Crystal & Method & Mean atomic volume [Å3/atom] \\
\hline
cubic MnZrF₆ & PET-OMat-S (machine-learned potential) & 18 \\